crystal  case  functional  remark  result
Si(111), with one CH3 on each top Si atom  etch step (*Si)3Si(CH3) + HCl(g) → (*Si)2SiCl(CH3) + *SiH (HCl breaking the Si-Si back bond), 1.15 nm² cell  HSE06-D3(BJ)//r²SCAN+rVV10  not checked against measurements  ΔE_ads prior to reaction (< 0 when bound) -0.15 eV; energy of the product state with respect to the non-interacting reactants 0.99 eV
α-cristobalite SiO2(101) terminated by 4.9 non-geminal single silanol groups per nm²  reaction O-H* + Ru(EtCp)(dmpd) → O-Ru(dmpd)* + EtCpH (first ligand exchange; dmpd = 2,4-dimethylpentadienyl), 1.63 nm² surface cell  rev-vdW-DF2//r²SCAN+rVV10  not checked against measurements  adsorption energy of the reactant before it reacts (negative values mean binding) -0.99 eV; E_rxn (separated products vs. separated reactants) 1.62 eV; reaction energy at the most stable site found, from separated reactants to separated products 1.24 eV; reaction energy from separated reactants to adsorbed products, before desorption -0.04 eV; energy required to desorb the gaseous product 1.66 eV